DFT results

Crystal & Space group & Case & Theory & Result \\
\hline
MgBaAsBr & P4/nmm & - & HSE06 hybrid DFT & electron effective mass 0.31 m_e \\
ZnBaBO$_3$F & P$\bar{6}$ & under biaxial strain of +3% in the (11$\bar{2}$0) plane & RS-DDH & calculated smallest direct gap 7.354 eV \\
Ga$_2$Se$_2$Te & I4$_1$md & - & DFT (PBEsol) & formation energy -0.47 eV/atom \\
PtTa$_3$N & Pmmm & - & r2SCAN meta-GGA & density of states within about 0.2 eV of the Fermi level 0.622 states/eV per atom \\